Computed values

We ran r2SCAN+rVV10 on the (001) surface of La4B4Br5 (C2/m) (ending in half a plane of Br over Br and La) and found that its surface energy per unit area is 0.3 J/m^2.
When the (01$\bar{1}$) face of rubidium niobate (RbNbO$_{3}$) (P$\bar{1}$, No. 2) (terminated by a half-occupied layer of Rb, with O beneath) is calculated with DFT (r2SCAN), the mean tensile surface stress (τ$_{11}$ + τ$_{22}$)/2 is 0.4 N/m.